Computed values

crystal; case; theory; mean transverse strain [%]
D022 Al₃Ti; -2% uniaxial strain along [110]; PBEsol; 0.213